{"compound": "amorphous SiO2 surface bearing 4.1 OH groups per nm²", "system": "bis(ethylcyclopentadienyl)ruthenium adsorbed on a full inhibitor layer of (dimethylamino)dimethyl(3,3,3-trifluoropropyl)silane (bound by SiMe2(C2H4CF3)(NMe2) + H* → SiC5H10F3* + C2H7N; 2.1 per nm²), less one molecule per cell,, 1.45 nm² cell, gas at 10 Pa", "method": "transition-state theory on HSE06-D3(BJ)//r2SCAN+rVV10", "remark": "not checked against measurements; one patch of a glass that a learned potential made; the slab has a lower form; with estimated vibrations", "log10 of the equilibrium fractional coverage of the molecular (non-dissociated) precursor state at 250 °C, ignoring its reactions": -3.6}
{"compound": "amorphous HfO2 surface bearing 6.7 OH groups per nm²", "system": "reaction O-[C6H12BO2]* + HfCl4 → O-HfCl3* + [C6H12BO2]Cl at a full inhibitor layer of pinacolborane (bound by HBpin + H* → BC6H12O2* + H2; 3.3 per nm²), less one molecule per cell,, 1.19 nm² cell, gas at 10 Pa", "method": "transition-state theory on ωB97M-V//r2SCAN+rVV10", "remark": "not checked against measurements; one patch of a glass that a learned potential made; with estimated vibrations", "decadic logarithm of the rate coefficient in s⁻¹ for reaction out of the adsorbed state at 250 °C": 3.9}
{"compound": "bare TiN(100)", "system": "full inhibitor layer of (dimethylamino)dimethyl(3,3,3-trifluoropropyl)silane (bound by SiMe2(C2H4CF3)(NMe2) → SiC7H15NF3* + ½ H2), 1.78 nm² cell, 1.7 molecules per nm²", "method": "optB88-vdW//r2SCAN+rVV10", "remark": "r2SCAN+rVV10 missed its lab check on layers' densities and losses; this layer may not form", "mean reaction energy per molecule [eV]": -1.10}
{"compound": "bare C54-TiSi2(001)", "system": "reaction C5H13O2Si* + H2O → C5H14O2Si + OH* at a full inhibitor layer of trimethoxy(propyl)silane (bound by Si(nPr)(OMe)3 → SiC5H13O2* + CH3O*; 1.3 per nm²), 1.57 nm² cell, gas at 10 Pa", "method": "transition-state theory on rev-vdW-DF2//r2SCAN+rVV10", "remark": "r2SCAN+rVV10 missed its lab check on layers' densities and losses; the slab has a lower form", "log10(r_net / s⁻¹) per site at 150 °C, competing reactions neglected": 3.5, "log10(r_net / s⁻¹) per site at 250 °C, competing reactions neglected": 3.2, "log10(r_net / s⁻¹) per site at 350 °C, competing reactions neglected": 2.9, "log10(r_net / s⁻¹) per site at 450 °C, competing reactions neglected": 2.7}
{"compound": "amorphous MoO3 with 4.1 OH per nm² (a model of molybdenum's native oxide) on which MoO2Br2 has reacted with a surface O-H* to give O-MoO2Br* and HBr", "system": "H2 adsorbed, 1.46 nm² cell", "method": "transition-state theory on r2SCAN+rVV10", "remark": "not checked against measurements; one patch of a glass that a learned potential made; the precursor's own reaction is doubtful", "log10 of the pre-exponential factor for molecular desorption in s⁻¹ at 250 °C": 12.1, "150 °C rate constant for desorption as the intact molecule, as log10(k/s⁻¹)": 12.3, "250 °C rate constant for desorption as the intact molecule, as log10(k/s⁻¹)": 12.3, "350 °C rate constant for desorption as the intact molecule, as log10(k/s⁻¹)": 12.3, "450 °C rate constant for desorption as the intact molecule, as log10(k/s⁻¹)": 12.2}
{"compound": "amorphous Al2O3 surface bearing 7.2 OH groups per nm²", "system": "reaction O-[C3H9Si]* + MoO2(acac)2 → O-MoO(acac)2(O[C3H9Si])* (MoO2(acac)2 = bis(acetylacetonato)dioxomolybdenum) at a full inhibitor layer of (dimethylamino)trimethylsilane (bound by SiMe3(NMe2) + H* → SiC3H9* + C2H7N; 2.7 per nm²), less one molecule per cell,, 1.11 nm² cell, gas at 10 Pa", "method": "transition-state theory on HSE06-D3(BJ)//r2SCAN+rVV10", "remark": "not checked against measurements; an unconfirmed saddle; crowded by its periodic images; one patch of a glass that a learned potential made; the slab has a lower form; with estimated vibrations", "decadic logarithm of the rate coefficient in s⁻¹ for reaction out of the adsorbed state at 250 °C": -15.1}
{"compound": "bare W(110) slab", "system": "reaction C6H9* + H2O → BuCCH + OH* at a full inhibitor layer of 1-hexyne (bound by BuCCH → C6H9* + ½ H2; 5.4 per nm²), 1.48 nm² cell, gas at 10 Pa", "method": "transition-state theory on rev-vdW-DF2//r2SCAN+rVV10", "remark": "r2SCAN+rVV10 missed its lab check on layers' densities and losses; with estimated vibrations", "decadic logarithm of the rate coefficient in s⁻¹ for reaction out of the adsorbed state at 250 °C": 8.5}
{"compound": "bare Ru(0001) slab", "system": "bis(cyclopentadienyl)dimethylhafnium adsorbed on a full inhibitor layer of bis(dimethylamino)dimethylsilane (bound by SiMe2(NMe2)2 → SiC6H17N2* + ½ H2; 1.9 per nm²), 1.57 nm² cell", "method": "transition-state theory on optB88-vdW//r2SCAN+rVV10", "remark": "not checked against measurements; with estimated vibrations", "Arrhenius parameter Ea of molecular desorption at 250 °C [eV]": 0.70, "150 °C rate constant for desorption as the intact molecule, as log10(k/s⁻¹)": 9.5, "250 °C rate constant for desorption as the intact molecule, as log10(k/s⁻¹)": 11.1, "350 °C rate constant for desorption as the intact molecule, as log10(k/s⁻¹)": 12.1}
{"compound": "hydroxylated rutile SnO2(110), with 4.7 terminal OH and 4.7 bridging OH per nm²", "system": "reaction O-H* + MoF6 → O-MoF5* + HF, 1.29 nm² cell", "method": "rev-vdW-DF2//r2SCAN+rVV10", "remark": "not checked against measurements; other bonds change too; sensitive to the slab's thickness", "energy change of reaction from isolated reactants to adsorbed products [eV]": -0.79, "ΔE_rxn (separated reactants → separated products) [eV]": -0.19, "reaction energy for desorption of the gaseous product [eV]": 0.60}
{"compound": "bare Cu(111) slab", "system": "reaction Ru(chd)(CO)3 → Ru(chd)(CO)2* + CO* (Ru(chd)(CO)3 = tricarbonyl(1,3-cyclohexadiene)ruthenium) at a full inhibitor layer of pyridine (bound by pyridine → C5H4N* + ½ H2; 4.7 per nm²), less one molecule per cell,, 1.48 nm² cell, gas at 10 Pa", "method": "transition-state theory on r2SCAN+rVV10", "remark": "not checked against measurements; an unconfirmed saddle; the inhibitors move aside, over an unknown barrier; with estimated vibrations", "Arrhenius activation energy of the reaction from the adsorbed state at 250 °C [eV]": 1.23, "lg(A/s⁻¹) for the forward reaction of the adsorbed reactant, T = 250 °C": 12.5, "decadic logarithm of the rate coefficient in s⁻¹ for reaction out of the adsorbed state at 250 °C": 0.7, "log10 kr (reverse reaction, kr in s⁻¹) at 250 °C": 12.2, "log10 of the forward turnover frequency in s⁻¹ at 250 °C, neglecting the reverse reaction": -7.9}
{"compound": "NiSi(010) without adsorbates, in the Pnma convention that takes b as the shortest axis", "system": "reaction MoO2Cl2 → MoOCl2* + O* at a full inhibitor layer of butanethiol (bound by BuSH → C4H9S* + H*; 4.4 per nm²), less one molecule per cell,, 1.13 nm² cell, gas at 10 Pa", "method": "transition-state theory on rev-vdW-DF2//r2SCAN+rVV10", "remark": "not checked against measurements; from a constrained structure, not a true saddle; the rate leaves out the wait in a deeper state, so may be far too fast; the reference layer relaxed to a lower form; the slab has a lower form; the top may be a constrained point on the way into the layer; with estimated vibrations", "decadic logarithm of the rate coefficient in s⁻¹ for reaction out of the adsorbed state at 400 °C": 8.7}
{"compound": "bare Mo(110) slab", "system": "full inhibitor layer of 1-hexene (bound by BuCHCH2 → BuCHCH2*), 1.54 nm² cell, 3.3 molecules per nm²", "method": "r2SCAN+rVV10", "remark": "another form of the layer is likelier", "work function (WF) [eV]": 3.20}
{"compound": "amorphous WO3 with 4.1 OH per nm² (a model of tungsten's native oxide)", "system": "reaction Ru(chd)(CO)3 → Ru(chd)(CO)2* + CO (Ru(chd)(CO)3 = tricarbonyl(1,3-cyclohexadiene)ruthenium), 1.46 nm² cell", "method": "rev-vdW-DF2//r2SCAN+rVV10", "remark": "r2SCAN+rVV10 missed its lab check on barriers; a lower path may exist; one patch of a glass that a learned potential made", "activation barrier relative to the adsorbed state [eV]": 1.69, "energy of the transition state with respect to the separated reactants [eV]": 1.05}
{"compound": "amorphous TiO2 at an OH density of 4.1 per nm² on which Mo(cht)(CO)3 has bound as O-Mo(CO)3(cht·H)* by taking H from a surface O-H*", "system": "reaction Mo(CO)3(cht·H)* + H2 → MoH(CO)3(cht·H)* + H* (with that H on an atom that held the fragment), 1.46 nm² cell, gas at 10 Pa", "method": "transition-state theory on r2SCAN+rVV10", "remark": "not checked against measurements; a higher saddle may lie on the way; one patch of a glass that a learned potential made; with estimated vibrations", "Arrhenius activation energy of the reaction from the adsorbed state at 250 °C [eV]": 0.99, "lg(A/s⁻¹) for the forward reaction of the adsorbed reactant, T = 250 °C": 17.2, "decadic logarithm of the rate coefficient in s⁻¹ for reaction out of the adsorbed state at 250 °C": 7.6, "log10 kr (reverse reaction, kr in s⁻¹) at 250 °C": 5.2, "log10 of the forward turnover frequency in s⁻¹ at 250 °C, neglecting the reverse reaction": -1.0}
{"compound": "Si0.5Ge0.5(100) whose mixed Si-Ge dimers bear OH on Si and H on Ge, on alternating sides of the row", "system": "tetrakis(dimethylamido)hafnium adsorbed on a full inhibitor layer of (dimethylamino)trimethylsilane (bound by SiMe3(NMe2) + H* → SiC3H9* + C2H7N; 3.3 per nm²), less one molecule per cell,, 1.22 nm² cell", "method": "r2SCAN+rVV10", "remark": "one random arrangement of the alloy", "closest N···H contact, N of the molecule to H of the surface [angstrom]": 1.84, "Δz of the precursor's Hf from the undisturbed layer's top heavy atom, positive above it [angstrom]": 1.1}
{"compound": "bare Co(0001) slab", "system": "reaction [C4H9O3P]H* + MoO2Cl2 → [C4H9O3P]MoOCl2(OH)* at a full inhibitor layer of butylphosphonic acid (bound by BuPO3H2 → PC4H10O3* + ½ H2; 5.4 per nm²), 1.47 nm² cell", "method": "rev-vdW-DF2//r2SCAN+rVV10", "remark": "not checked against measurements", "energy change of reaction from isolated reactants to adsorbed products [eV]": 2.40}
{"compound": "amorphous Si3N4 with 4.3 NH2 and 4.3 NH per nm², carrying the product of N-H* + MoCp2H2 → N-MoH2(C5H5)* + CpH", "system": "reaction MoH2(C5H5)* + H2 → MoH3(C5H5)* + H* (with that H on an atom that held the fragment), 1.16 nm² cell, gas at 10 Pa", "method": "transition-state theory on HSE06-D3(BJ)//r2SCAN+rVV10", "remark": "not checked against measurements; its edge-sharing tetrahedra may be unusually reactive; one patch of a glass that a learned potential made; the slab has a lower form", "log10 kr (reverse reaction, kr in s⁻¹) at 250 °C": 7.6}
{"compound": "AlN(0001), with NH2 on three in four of the top Al atoms and NH3 on the rest, carrying the product of N-H* + Mo(NMe2)4 → N-Mo(NMe2)3* + HNMe2", "system": "H2 adsorbed, 1.00 nm² cell", "method": "HSE06-D3(BJ)//r2SCAN+rVV10", "remark": "not checked against measurements; the polar slab has an unscreened field; the precursor's own reaction is doubtful; the reference surface relaxed to a lower form", "adsorption energy for molecular (undissociated) adsorption, negative if favorable [eV]": -0.10}
{"compound": "bare Rh(111) slab", "system": "reaction Ru(EtCp)2 → Ru(EtCp)* + EtCp* (Ru(EtCp)2 = bis(ethylcyclopentadienyl)ruthenium) at a full inhibitor layer of aniline (bound by aniline → C6H6N* + ½ H2; 3.0 per nm²), 0.99 nm² cell", "method": "optB88-vdW//r2SCAN+rVV10", "remark": "not checked against measurements; an unconfirmed saddle; crowded by its periodic images; its electronic state is in doubt; r2SCAN+rVV10's magnetism here may be an artefact; the inhibitors move aside, over an unknown barrier", "activation barrier relative to the adsorbed state [eV]": 3.96}
{"compound": "Cl-passivated Si(100)-2×1 with each dimer atom bonded to one Cl", "system": "reaction Ru(PhEt)(Et-chd) → Ru(PhEt)* + Et-chd (Ru(PhEt)(Et-chd) = (1-ethyl-1,4-cyclohexadiene)(ethylbenzene)ruthenium), 1.18 nm² cell", "method": "rev-vdW-DF2//r2SCAN+rVV10", "remark": "not checked against measurements", "energy change of reaction from isolated reactants to adsorbed products [eV]": 0.90, "ΔE_rxn (separated reactants → separated products) [eV]": 1.40, "reaction energy for desorption of the gaseous product [eV]": 0.50}
{"compound": "bare WC(0001), ending in W", "system": "reaction HfCl4 → HfCl3* + Cl* at a full inhibitor layer of aniline (bound by aniline → C6H6N* + ½ H2; 3.4 per nm²), 0.88 nm² cell", "method": "r2SCAN+rVV10", "remark": "the inhibitors move aside, over an unknown barrier; the layer has a lower form", "Hf–Cl distance of the forming or breaking bond in the activated complex [angstrom]": 3.84, "Cl–W distance of the forming or breaking bond in the activated complex [angstrom]": 3.05, "Hf–W distance of the forming or breaking bond in the activated complex [angstrom]": 4.57}
{"compound": "amorphous Ta2O5 with 4.7 OH per nm², carrying the product of O-H* + Mo(C6H6)2 → O-Mo(C6H6)(C6H6·H)*", "system": "reaction Mo(C6H6)(C6H6·H)* + H2 → MoH(C6H6)(C6H6·H)* + H* (with that H on an atom that held the fragment), 1.27 nm² cell", "method": "rev-vdW-DF2//r2SCAN+rVV10", "remark": "not checked against measurements; a lower path may exist; one patch of a glass that a learned potential made; the slab has a lower form", "activation barrier relative to the adsorbed state [eV]": 1.25, "energy of the transition state with respect to the separated reactants [eV]": 1.17}